Simulation summary

## Mg2SSe (P-4m2, #115), biaxially strained by +1.5% in the (100) plane
r2SCAN results
remark: without LO-TO splitting
highest Γ-point phonon frequency: 331 1/cm

## C15 YNi2
r2SCAN results
remark: without LO-TO splitting
highest Γ-point phonon frequency: 251 1/cm